DFT results

When marcasite-type CoSe2 is calculated with PBEsol, the density is 7.300 g/cm³, the mean distance to the nearest neighbour is 2.354 Å, the lattice constant a is 4.808 Å, the lattice constant b is 5.724 Å, the lattice constant c is 3.586 Å and the mean distance from the Se site to its 3 nearest neighbours is 2.363 Å. As measured, it has a density of 7.22 g/cm³ (hastite, calculated from X-ray cell). When ordered Zn0.8Cd0.2S0.4Te0.6 in Cm is calculated with HSE06, the density is 5.193 g/cm³, the mean distance to the nearest neighbour is 2.488 Å, the lattice constant a is 21.78 Å, the lattice constant b is 4.209 Å, the lattice constant c is 5.942 Å and the β of the conventional cell is 105.5 °.